Simulation summary

* a-C:H with 36 at.% H (modeled as C96H54), one Ar atom, most stable site in a single supercell, center 2.35 Å from the nearest unperturbed host atom, shortest guest–host distance d(Ar–H) = 2.44 Å: PBE0-D3(BJ) on r2SCAN+rVV10 geometries (remark: not checked against measurements; the glass is a bond-switching model) binding energy of the dissolved species in the host (free gas as zero, negative if bound) 0.32 eV
* Mo [Im-3m], bound vacancy–fluorine pair, F coordinated by 5 Mo, vacancy formation energy included, F from HF releasing H2: r2SCAN+rVV10 on rescaled r2SCAN geometries (remark: not checked against measurements) solution energy E_sol excluding zero-point energy 3.89 eV, solution energy including r2SCAN zero-point energy 3.82 eV